DFT results

Q: What does r2SCAN+SOC give for the tetragonal ZnW2Ti3 (110) surface [P4/mmm, No. 123] (film thickness 4.5 Å)?
A: The work function is 4.50 eV.